* Ge3Br2I4 (P-3m1), neutral iodine monovacancy (VI) (site 2 of 2), supercell of 36 atoms: rev-vdW-DF2 net spin moment of the cell 1 μB, largest spin moment on one atom 0.132 μB
* ordered KTa0.5Nb0.5O3 (C2), nitrogen substitutional on oxygen (NO) (site 1 of 5), 1 in every 18 substituted: PBE0@PBE net spin moment of the cell 1 μB, largest spin moment on one atom 0.256 μB